Calculated properties

Crystal, Case, Functional, Shortest adsorbate–surface N–Y distance [Å], Shortest adsorbate–surface Zr–O distance [Å], Maximum change in Zr–N bond length upon adsorption [Å], Maximum change in C–N bond length upon adsorption [Å], Maximum change in C–H bond length upon adsorption [Å]
"Zr(NEtMe)4 adsorbed on fluorinated bixbyite Y2O3(111), with 3.1 bridging F per nm²", "molecular adsorption, coverage 0.52 nm⁻²", r2SCAN+rVV10, 2.57, 2.17, 0.119, 0.039, -0.014